Relaxed structures from a DFT study of CH3C(CH2)(CH3)N adsorbed on Si-terminated Mo3Si(110) precovered with 14.8 N per nm²

They can include metastable forms and reference structures, such as a clean host or a free molecule. Learned potentials proposed many of the starting structures, and made any amorphous part.

A slab (C4H8Mo48N21Si24), relaxed in rev-vdW-DF2 with the first 32 atoms held:
105
Lattice="11.9807 0 0 -3.9936 11.2955 0 0 0 25" pbc="T T F"
Si 5.99 0 6
Si 9.984 1.412 6
Si 1.997 2.824 6
Si 5.99 4.236 6
Si -1.997 5.648 6
Si 1.997 7.06 6
Si 5.99 8.472 6
Si -1.997 9.884 6
Mo 0.499 0.706 6.865
Mo 3.494 0.706 6.865
Mo -0.499 3.53 6.865
Mo 8.486 3.53 6.865
Mo 4.493 6.354 6.865
Mo 7.488 6.354 6.865
Mo 0.499 9.178 6.865
Mo 3.494 9.178 6.865
Mo 7.987 0.706 7.729
Mo 5.99 2.118 7.729
Mo 3.994 3.53 7.729
Mo 1.997 4.942 7.729
Mo 0 6.354 7.729
Mo -1.997 7.766 7.729
Mo 7.987 9.178 7.729
Mo 5.99 10.589 7.729
Mo 1.498 2.118 8.594
Mo 10.483 2.118 8.594
Mo 6.489 4.942 8.594
Mo 9.485 4.942 8.594
Mo 2.496 7.766 8.594
Mo 5.491 7.766 8.594
Mo -1.498 10.589 8.594
Mo 1.498 10.589 8.594
Si 3.998 1.425 9.376
Si 7.987 2.801 9.387
Si 0.043 4.232 9.388
Si 4.003 5.574 9.425
Si 8.03 7.086 9.406
Si -0.037 8.457 9.419
Si 4.023 9.904 9.444
Si 7.926 11.275 9.489
Mo 1.491 6.301 10.328
Mo 6.619 0.707 10.372
Mo -1.383 6.394 10.442
Mo 9.359 0.714 10.471
Mo 5.503 3.256 10.498
Mo -2.5 9.051 10.476
Mo 6.482 9.236 10.547
Mo 2.643 3.492 10.607
Mo 9.978 3.608 10.943
Mo 7.827 4.95 10.902
Mo 2.036 0.65 10.997
Mo 5.931 6.408 11.007
Mo 3.909 7.82 11.044
Mo -0.024 10.634 11.033
Mo -0.027 2.181 11.094
Mo 1.895 9.194 11.103
N 8.134 8.812 11.915
N 5.993 1.8 11.951
N 4.229 3.681 12.032
Mo 0.636 5.048 12.176
Mo 3.514 5.441 12.203
Mo -0.484 8.085 12.159
Mo 7.698 10.87 12.191
N 1.368 3.171 12.274
Mo 4.067 1.783 12.5
N 5.915 9.867 12.511
Mo 4.002 10.504 12.547
N 8.703 1.153 12.598
Mo 7.493 2.902 12.614
N -0.945 6.182 12.719
Si 9.584 5.269 12.849
Si 10.105 2.034 12.945
N 1.547 0.086 12.97
N 5.531 6.39 13.157
Si 2.52 7.553 13.233
N 0.151 11.118 13.25
N -0.369 1.45 13.345
N 9.565 3.599 13.279
Si 6.89 5.34 13.31
Si 5.707 8.199 13.298
N 3.992 8.489 13.255
N 1.223 8.645 13.276
Si 1.368 1.818 13.413
Si 1.619 10.321 13.388
N 2.217 5.9 13.571
N 8.393 6.187 13.718
Mo 8.587 8.129 13.675
N -1.622 8.863 13.867
N 6.748 3.771 14.014
Si -1.313 10.554 14.008
N 3.016 10.942 14.065
N 2.847 2.095 14.229
N 7.023 8.52 14.462
H 5.226 1.081 15.324
C 3.089 1.551 15.597
C 2.629 0.051 15.701
H 4.884 2.751 15.816
C 4.572 1.705 15.95
H -2.403 11.294 16.079
H 1.187 2.338 16.332
H -0.746 10.793 16.427
H 2.562 3.463 16.496
C 2.262 2.408 16.569
H 4.744 1.418 16.998
H 2.405 2.062 17.604

A slab (C4H8Mo48N21Si24), relaxed in rev-vdW-DF2 with the first 32 atoms held:
105
Lattice="11.9807 0 0 -3.9936 11.2955 0 0 0 25" pbc="T T F"
Si 5.99 0 6
Si 9.984 1.412 6
Si 1.997 2.824 6
Si 5.99 4.236 6
Si -1.997 5.648 6
Si 1.997 7.06 6
Si 5.99 8.472 6
Si -1.997 9.884 6
Mo 0.499 0.706 6.865
Mo 3.494 0.706 6.865
Mo -0.499 3.53 6.865
Mo 8.486 3.53 6.865
Mo 4.493 6.354 6.865
Mo 7.488 6.354 6.865
Mo 0.499 9.178 6.865
Mo 3.494 9.178 6.865
Mo 7.987 0.706 7.729
Mo 5.99 2.118 7.729
Mo 3.994 3.53 7.729
Mo 1.997 4.942 7.729
Mo 0 6.354 7.729
Mo -1.997 7.766 7.729
Mo 7.987 9.178 7.729
Mo 5.99 10.589 7.729
Mo 1.498 2.118 8.594
Mo 10.483 2.118 8.594
Mo 6.489 4.942 8.594
Mo 9.485 4.942 8.594
Mo 2.496 7.766 8.594
Mo 5.491 7.766 8.594
Mo -1.498 10.589 8.594
Mo 1.498 10.589 8.594
Si 3.976 1.454 9.395
Si 7.969 2.789 9.396
Si -0.001 4.256 9.355
Si 4.022 5.575 9.421
Si 8.004 7.057 9.365
Si -0.029 8.412 9.396
Si 7.914 11.278 9.424
Si 4.03 9.917 9.47
Mo -2.517 9.041 10.334
Mo 6.554 0.73 10.403
Mo 1.544 6.163 10.385
Mo 9.358 0.714 10.497
Mo 5.42 3.329 10.568
Mo -1.447 6.309 10.626
Mo 6.498 9.341 10.576
Mo 2.476 3.597 10.677
Mo 0.011 2.143 10.923
Mo 7.932 4.919 10.941
Mo 2.002 0.644 10.971
Mo 9.964 3.571 10.983
Mo 3.965 7.747 10.997
Mo 1.948 9.173 11.039
Mo -0.037 10.563 11.031
Mo 6.056 6.376 11.071
N 8.153 9.097 11.825
N 0.254 6.286 11.904
N 5.917 1.825 12.005
N 3.952 3.639 12.089
Mo -0.493 8.151 12.183
Mo 7.686 10.998 12.303
N 1.116 3.141 12.393
Mo 3.987 1.703 12.488
N 8.702 1.08 12.594
Mo 7.505 2.841 12.622
Mo 4.158 5.425 12.558
Mo 4.042 10.435 12.556
Mo 9.018 7.599 12.714
N 6.009 9.892 12.708
Si 5.774 8.111 12.937
N 1.543 0.083 12.962
Si 10.207 1.825 12.995
N 9.562 3.402 13.149
Mo 1.019 4.981 13.103
Si 2.622 7.485 13.149
N 4.079 8.405 13.173
N 0.127 11.038 13.248
Si 10.026 5.052 13.314
N 1.294 8.542 13.262
Si 1.61 10.237 13.322
Si 7.174 5.304 13.415
N 5.805 6.37 13.444
Si 1.203 1.748 13.521
N -1.648 8.764 13.673
N 2.596 5.908 13.819
N 11.518 1.223 13.884
N 8.686 6.021 13.91
Si -1.366 10.453 13.973
N 3.006 10.842 14.025
N 6.867 3.723 14.06
N -0.455 5.098 14.146
N 2.746 2.047 14.248
H 5.16 1.023 15.265
C 3.02 1.446 15.591
C -1.412 11.223 15.674
H 4.797 2.668 15.823
C 4.506 1.612 15.923
H -2.445 11.149 16.059
H 1.12 2.184 16.391
H -0.775 10.678 16.39
C 2.199 2.25 16.613
H 2.493 3.309 16.587
H 4.704 1.293 16.958
H 2.36 1.86 17.63

A slab (C4H8Mo48N21Si24), relaxed in rev-vdW-DF2 with the first 32 atoms held:
105
Lattice="11.9807 0 0 -3.9936 11.2955 0 0 0 25" pbc="T T F"
Si 5.99 0 6
Si 9.984 1.412 6
Si 1.997 2.824 6
Si 5.99 4.236 6
Si -1.997 5.648 6
Si 1.997 7.06 6
Si 5.99 8.472 6
Si -1.997 9.884 6
Mo 0.499 0.706 6.865
Mo 3.494 0.706 6.865
Mo -0.499 3.53 6.865
Mo 8.486 3.53 6.865
Mo 4.493 6.354 6.865
Mo 7.488 6.354 6.865
Mo 0.499 9.178 6.865
Mo 3.494 9.178 6.865
Mo 7.987 0.706 7.729
Mo 5.99 2.118 7.729
Mo 3.994 3.53 7.729
Mo 1.997 4.942 7.729
Mo 0 6.354 7.729
Mo -1.997 7.766 7.729
Mo 7.987 9.178 7.729
Mo 5.99 10.589 7.729
Mo 1.498 2.118 8.594
Mo 10.483 2.118 8.594
Mo 6.489 4.942 8.594
Mo 9.485 4.942 8.594
Mo 2.496 7.766 8.594
Mo 5.491 7.766 8.594
Mo -1.498 10.589 8.594
Mo 1.498 10.589 8.594
Si 11.895 0.001 9.417
Si 3.977 1.438 9.388
Si 7.973 2.788 9.392
Si 0.019 4.257 9.363
Si 4.016 5.581 9.444
Si 8 7.08 9.421
Si -0.017 8.425 9.385
Si 4.046 9.916 9.463
Mo -2.477 9.048 10.314
Mo 6.59 0.688 10.391
Mo 1.538 6.187 10.393
Mo 9.341 0.724 10.475
Mo 5.444 3.266 10.555
Mo -1.416 6.338 10.55
Mo 6.532 9.315 10.601
Mo 2.506 3.528 10.678
Mo -0.007 2.158 10.938
Mo 7.908 4.896 10.939
Mo 1.99 0.657 10.983
Mo 9.96 3.588 10.99
Mo 3.993 7.841 11.009
Mo 1.942 9.172 11.043
Mo -0.056 10.566 11.045
Mo 6.03 6.381 11.09
N 8.227 9.315 11.812
N 0.19 6.316 11.864
N 5.908 1.751 11.97
N 4.075 3.588 12.098
Mo 3.805 5.433 12.253
Mo 8.425 7.457 12.254
Mo -0.591 8.16 12.252
Mo 7.646 11.104 12.341
N 1.121 3.156 12.411
Mo 3.969 1.696 12.51
N 8.764 1.084 12.591
Mo 7.486 2.796 12.6
N 6.015 9.928 12.642
Mo 4.074 10.439 12.578
N 1.516 0.131 12.972
Mo 0.961 5.033 13.05
Si 10.212 1.921 13.058
N 9.515 3.474 13.134
Si 5.923 8.045 13.11
Si 2.68 7.566 13.242
N 4.174 8.422 13.185
N 1.289 8.55 13.221
Si 9.895 5.163 13.305
N 5.557 6.18 13.254
Si 1.591 10.253 13.305
N 0.093 11.024 13.253
Si 6.98 5.211 13.414
Si 1.201 1.79 13.563
N -1.71 8.733 13.613
N 2.568 5.948 13.795
N 8.476 6.033 13.787
Si -1.421 10.416 13.944
N 11.509 1.302 13.956
N 6.805 3.613 14.049
N 3.003 10.79 14.034
N -0.544 5.184 14.069
N 2.753 2.032 14.286
H 5.135 0.924 15.298
C 3.001 1.383 15.614
C -1.465 11.165 15.658
H 4.799 2.561 15.893
C 4.487 1.509 15.965
H -2.503 11.108 16.031
H 1.111 2.139 16.422
H -0.847 10.597 16.372
C 2.189 2.176 16.651
H 2.508 3.229 16.655
H 4.667 1.159 16.993
H 2.336 1.755 17.658

A slab (Mo48N20Si24), relaxed in rev-vdW-DF2 with the first 32 atoms held:
92
Lattice="11.9807 0 0 -3.9936 11.2955 0 0 0 25" pbc="T T F"
Si 5.99 0 6
Si 9.984 1.412 6
Si 1.997 2.824 6
Si 5.99 4.236 6
Si -1.997 5.648 6
Si 1.997 7.06 6
Si 5.99 8.472 6
Si -1.997 9.884 6
Mo 0.499 0.706 6.865
Mo 3.494 0.706 6.865
Mo -0.499 3.53 6.865
Mo 8.486 3.53 6.865
Mo 4.493 6.354 6.865
Mo 7.488 6.354 6.865
Mo 0.499 9.178 6.865
Mo 3.494 9.178 6.865
Mo 7.987 0.706 7.729
Mo 5.99 2.118 7.729
Mo 3.994 3.53 7.729
Mo 1.997 4.942 7.729
Mo 0 6.354 7.729
Mo -1.997 7.766 7.729
Mo 7.987 9.178 7.729
Mo 5.99 10.589 7.729
Mo 1.498 2.118 8.594
Mo 10.483 2.118 8.594
Mo 6.489 4.942 8.594
Mo 9.485 4.942 8.594
Mo 2.496 7.766 8.594
Mo 5.491 7.766 8.594
Mo -1.498 10.589 8.594
Mo 1.498 10.589 8.594
Si 3.995 1.452 9.367
Si 7.985 2.808 9.393
Si 0.05 4.237 9.395
Si 4.002 5.574 9.434
Si 8.026 7.078 9.4
Si -0.029 8.429 9.414
Si 4.025 9.898 9.448
Si 7.929 11.284 9.499
Mo 6.594 0.717 10.357
Mo 9.368 0.717 10.449
Mo 1.502 6.311 10.35
Mo -1.373 6.407 10.448
Mo 5.483 3.283 10.506
Mo -2.542 9.021 10.452
Mo 2.607 3.509 10.603
Mo 6.498 9.233 10.56
Mo 7.826 4.964 10.904
Mo -0.057 10.598 10.912
Mo 2.033 0.669 10.986
Mo 9.999 3.612 10.95
Mo 5.927 6.414 11.015
Mo 3.895 7.828 11.059
Mo 1.9 9.226 11.137
Mo -0.001 2.215 11.16
N 6.016 1.809 11.944
N 4.164 3.64 12.046
N 8.154 8.841 11.957
Mo 0.698 5.04 12.242
Mo 3.505 5.454 12.225
Mo -0.466 8.143 12.212
Mo 7.7 10.916 12.186
Mo 4.095 1.729 12.379
N 1.424 3.107 12.37
N 5.913 9.902 12.501
N 8.667 1.177 12.553
Mo 7.474 2.946 12.615
Mo 3.986 10.523 12.554
N -0.922 6.208 12.688
Si 9.596 5.31 12.84
N 1.556 0.241 13
Si 10.036 2.057 12.962
N 5.549 6.423 13.154
N -0.462 1.412 13.279
N 9.554 3.636 13.274
Si 6.908 5.379 13.326
Si 2.497 7.62 13.266
Si 5.71 8.234 13.301
N 3.995 8.508 13.254
N 1.231 8.765 13.322
Si -1.182 10.408 13.274
Si 1.552 10.477 13.431
N 2.203 5.961 13.587
N 4.161 0.137 13.723
N 8.415 6.219 13.736
Mo 8.579 8.159 13.723
Si 1.213 1.886 13.796
N 6.746 3.807 14.022
N -1.66 8.914 13.972
N 3.039 10.945 14.058
N 7 8.563 14.478
